Calculated properties

GGA-PBEsol gives rhombohedral Ni3IrTi3Si5 (space group R3m) (using the V3IrNi3Si5 cell parameters) an electronic DOS in a window of about ±0.4 eV centered on the Fermi energy of 0.474 states/eV per atom.
r2SCAN-L predicts that orthorhombic TiTa4Hf3Si4 (space group Amm2) (+1% biaxial strain parallel to (001)) has an electronic DOS in a window of about ±0.4 eV centered on the Fermi energy of 0.533 states/eV per atom.
HSE gives trigonal NbHf3Se7Te (space group P3m1) an electronic DOS in a window of about ±0.4 eV centered on the Fermi energy of 0.206 states/eV per atom.
vdW-DF2 gives trigonal Al2InB5N8 (space group P3m1) (using the GaAl2B5N8 cell parameters) an electronic DOS in a window of about ±0.4 eV centered on the Fermi energy of 0.256 states/eV per atom.
GGA-PBEsol gives rhombohedral Hf3Sc5O8 (space group R-3m) an electronic DOS in a window of about ±0.4 eV centered on the Fermi energy of 0.406 states/eV per atom.
GGA-PBEsol gives orthorhombic HgCuAgGeS4 (space group Ama2) an electronic DOS in a window of about ±0.4 eV centered on the Fermi energy of 0.361 states/eV per atom.
r²SCAN gives pyrite-type SiP2 (space group Pa-3) an electronic DOS in a window of about ±0.4 eV centered on the Fermi energy of 0.103 states/eV per atom, a Voigt–Reuss–Hill shear modulus of 92.75 GPa, a Hill-averaged Young's modulus of 221.3 GPa, an elastic stiffness coefficient c11 of 224.7 GPa, an elastic stiffness coefficient c12 of 67.78 GPa and an elastic stiffness coefficient c44 of 103.7 GPa.
r²SCAN predicts that monoclinic VNbHf2N4 (space group Cm) has an electronic DOS in a window of about ±0.4 eV centered on the Fermi energy of 0.248 states/eV per atom.
r²SCAN predicts that monoclinic La4GeP2Se (space group P2/m) has an electronic DOS in a window of about ±0.4 eV centered on the Fermi energy of 0.278 states/eV per atom.
r²SCAN predicts that BaSrRu2O6 (space group P63/mmc) (at 4 GPa) has an electronic DOS in a window of about ±0.4 eV centered on the Fermi energy of 0.564 states/eV per atom.
r²SCAN predicts that V2Pt2S6TeSe (space group P1) has an electronic DOS in a window of about ±0.4 eV centered on the Fermi energy of 0.243 states/eV per atom, a spin polarisation near the Fermi level of 55.34 % and a maximum local spin moment of 1.226 μ_B.
optB88-vdW gives orthorhombic Ga4Pd4La3 (space group Immm) (using the La3Pd4Si4 cell parameters) an electronic DOS in a window of about ±0.4 eV centered on the Fermi energy of 0.748 states/eV per atom.